Computed values

MoPt2Ni (P4/mmm) by PBEsol+SOC → magnetic moment per atom 0.3 Bohr magnetons per atom
NiCN2 (P-6m2), at 16 GPa by GGA-PBEsol → magnetic moment per atom 0.0 Bohr magnetons per atom
KMnSe2 (potassium manganese selenide) (I-4m2, No. 119) by vdW-DF-cx → magnetic moment per atom 1.0 Bohr magnetons per atom
Li2MnSnSe4 (I-4), +3% biaxial strain in the (001) plane by SCAN → magnetic moment per atom 0.0 Bohr magnetons per atom